First-principles data

Q: What does a mean-field microkinetic model on optB88-vdW//rev-vdW-DF2 (worse than guessing on published processes) give for thermal Mo ALD on Mo(110) (MoO₂(acac)2/purge/NH₃/purge) (doses: 10 Pa for 2 s then 100 Pa for 10 s, with 5 s purges, acac: acetylacetonate) (remark: this model missed its lab check; the model has no sink for the precursor's carbon, so any that stays limits growth; no growth of Mo, with solid C favoured; that may be false, as this functional puts deposition too far uphill; not yet steady)?
A: The net Mo loading per cycle at T = 100 °C is 0.00 atoms/nm² and the net Mo loading per cycle at T = 400 °C is 0.0086 atoms/nm².